{"formula": "gaseous ReS⁺", "case": "quintet, cation of: rhenium monosulfide", "xc": "PBE0-D3(BJ)//ωB97X-D3(BJ)", "remark": "the triplet is spin-contaminated, so the true gap may differ much", "spin-state splitting E_triplet − E_quintet (no ZPE) [eV]": 0.62}
{"formula": "gaseous FeOF2", "case": "name: difluorooxoiron", "xc": "PBE0-D3(BJ)//ωB97X-D3(BJ)", "remark": "the triplet is spin-contaminated, so the true gap may differ much", "spin-state splitting E_triplet − E_quintet (no ZPE) [eV]": 0.37}
{"formula": "gaseous MoCpH2⁻", "case": "quintet, anion of: (cyclopentadienyl)dihydridomolybdenum", "xc": "B2GP-PLYP-D3(BJ)//ωB97X-D3(BJ)", "spin-state splitting E_triplet − E_quintet (no ZPE) [eV]": 0.08}
{"formula": "gaseous CoBr2⁺", "case": "quintet, cation of: cobalt dibromide", "xc": "ωB97M-V//ωB97X-D3(BJ)", "remark": "the triplet is spin-contaminated, so the true gap may differ much; a ground state's spin is unsure", "spin-state splitting E_triplet − E_quintet (no ZPE) [eV]": 0.09}
{"formula": "gaseous CoOF", "case": "name: fluorooxocobalt", "xc": "B2GP-PLYP-D3(BJ)//ωB97X-D3(BJ)", "remark": "the triplet is spin-contaminated, so the true gap may differ much", "spin-state splitting E_triplet − E_quintet (no ZPE) [eV]": 1.03}
{"formula": "gaseous W(PF3)", "case": "name: (trifluorophosphine)tungsten", "xc": "ωB97M-V//ωB97X-D3(BJ)", "remark": "the triplet is spin-contaminated, so the true gap may differ much; a ground state's spin is unsure", "spin-state splitting E_triplet − E_quintet (no ZPE) [eV]": 0.13}
{"formula": "gaseous OsI⁻", "case": "quintet, anion of: osmium monoiodide", "xc": "r²SCAN-D4//ωB97X-D3(BJ)", "remark": "the triplet is spin-contaminated, so the true gap may differ much", "spin-state splitting E_triplet − E_quintet (no ZPE) [eV]": 0.64}
{"formula": "gaseous MnO2⁻", "case": "quintet, anion of: manganese dioxide", "xc": "B2GP-PLYP-D3(BJ)//ωB97X-D3(BJ)", "spin-state splitting E_triplet − E_quintet (no ZPE) [eV]": 0.02}
{"formula": "gaseous Ru(NMe2)⁺", "case": "quintet, cation of: (dimethylamido)ruthenium", "xc": "ωB97M-V//ωB97X-D3(BJ)", "remark": "the triplet is spin-contaminated, so the true gap may differ much; a ground state's spin is unsure", "spin-state splitting E_triplet − E_quintet (no ZPE) [eV]": -0.07}
{"formula": "gaseous V(OMe)", "case": "name: methoxovanadium", "xc": "B2GP-PLYP-D3(BJ)//ωB97X-D3(BJ)", "remark": "the triplet is spin-contaminated, so the true gap may differ much", "spin-state splitting E_triplet − E_quintet (no ZPE) [eV]": 0.41}
{"formula": "gaseous Co(NH2)2⁺", "case": "quintet, cation of: diamidocobalt", "xc": "ωB97M-V//ωB97X-D3(BJ)", "remark": "the triplet is spin-contaminated, so the true gap may differ much", "spin-state splitting E_triplet − E_quintet (no ZPE) [eV]": 0.18}
{"formula": "gaseous VCl2⁻", "case": "quintet, anion of: vanadium dichloride", "xc": "r²SCAN-D4//ωB97X-D3(BJ)", "spin-state splitting E_triplet − E_quintet (no ZPE) [eV]": 0.55}
{"formula": "gaseous Co(NMe2)2⁺", "case": "quintet, cation of: bis(dimethylamido)cobalt", "xc": "B2GP-PLYP-D3(BJ)//ωB97X-D3(BJ)", "remark": "the triplet is spin-contaminated, so the true gap may differ much; a ground state's spin is unsure", "spin-state splitting E_triplet − E_quintet (no ZPE) [eV]": 0.60}
{"formula": "gaseous OsS", "case": "name: osmium monosulfide", "xc": "B2GP-PLYP-D3(BJ)//ωB97X-D3(BJ)", "remark": "the triplet is spin-contaminated, so the true gap may differ much", "spin-state splitting E_triplet − E_quintet (no ZPE) [eV]": 0.53}
{"formula": "gaseous V(NH2)", "case": "name: amidovanadium", "xc": "PBE0-D3(BJ)//ωB97X-D3(BJ)", "remark": "the triplet is spin-contaminated, so the true gap may differ much", "spin-state splitting E_triplet − E_quintet (no ZPE) [eV]": 0.71}
{"formula": "gaseous Nb(OEt)", "case": "name: ethoxoniobium", "xc": "B2GP-PLYP-D3(BJ)//ωB97X-D3(BJ)", "remark": "the triplet is spin-contaminated, so the true gap may differ much", "spin-state splitting E_triplet − E_quintet (no ZPE) [eV]": 0.21}
{"formula": "gaseous Mo(allyl)(CO)⁺", "case": "quintet, cation of: (allyl)(carbonyl)molybdenum", "xc": "r²SCAN-D4//ωB97X-D3(BJ)", "remark": "a ground state's spin is unsure", "spin-state splitting E_triplet − E_quintet (no ZPE) [eV]": -0.05}
{"formula": "gaseous Re(OH)2⁻", "case": "quintet, anion of: dihydroxorhenium", "xc": "PBE0-D3(BJ)//ωB97X-D3(BJ)", "spin-state splitting E_triplet − E_quintet (no ZPE) [eV]": 0.37}
{"formula": "gaseous NbMe", "case": "name: methylniobium", "xc": "PBE0-D3(BJ)//ωB97X-D3(BJ)", "remark": "the triplet is spin-contaminated, so the true gap may differ much", "spin-state splitting E_triplet − E_quintet (no ZPE) [eV]": 0.60}
{"formula": "gaseous WH3⁺", "case": "quintet, rearranged, cation of: tungsten trihydride", "xc": "PBE0-D3(BJ)//ωB97X-D3(BJ)", "remark": "a ground state's spin is unsure", "spin-state splitting E_triplet − E_quintet (no ZPE) [eV]": 0.25}
{"formula": "gaseous MnMe(CO)2", "case": "name: dicarbonyl(methyl)manganese", "xc": "r²SCAN-D4//ωB97X-D3(BJ)", "remark": "the triplet is spin-contaminated, so the true gap may differ much", "spin-state splitting E_triplet − E_quintet (no ZPE) [eV]": 0.09}
{"formula": "gaseous FeCl2(CO)3", "case": "name: tricarbonyldichloroiron", "xc": "ωB97M-V//ωB97X-D3(BJ)", "remark": "a ground state's spin is unsure", "spin-state splitting E_triplet − E_quintet (no ZPE) [eV]": 0.26, "electronic energy of the singlet state with respect to the quintet state [eV]": 0.40}
{"formula": "gaseous WClBr", "case": "name: bromochlorotungsten", "xc": "B2GP-PLYP-D3(BJ)//ωB97X-D3(BJ)", "remark": "a ground state's spin is unsure", "spin-state splitting E_triplet − E_quintet (no ZPE) [eV]": 0.20}
{"formula": "gaseous RuF⁻", "case": "quintet, anion of: ruthenium monofluoride", "xc": "B2GP-PLYP-D3(BJ)//ωB97X-D3(BJ)", "remark": "the triplet is spin-contaminated, so the true gap may differ much", "spin-state splitting E_triplet − E_quintet (no ZPE) [eV]": 0.47}